Within r²SCAN, spinel MgV2O4 (space group Fd-3m) (+1.6% uniaxial strain along [001]) (remark: not the ground state) is found to have a theoretical density of 4.269 g/cm3, an average nearest-neighbor distance ⟨dNN⟩ of 1.976 Å, a min. O–1NN distance of 1.960 Å, a longest center-to-vertex distance in the O coordination polyhedron of 2.029 Å and a mean transverse strain ε_trans of -0.701 %. In experiments on unstrained MgV2O4 (spinel, Fd-3m), the density is 4.246 g/cm³ (X-ray density). Hg4MgSe4Te (space group Imm2) was studied in r²SCAN, where its theoretical density equals 6.990 g/cm3, its average nearest-neighbor distance ⟨dNN⟩ equals 2.671 Å, its lattice parameter along the a axis equals 4.424 Å, its unit-cell parameter b equals 4.426 Å, its c lattice constant equals 30.82 Å and its ⟨d⟩ from the Mg site to its 4 NNs equals 2.682 Å.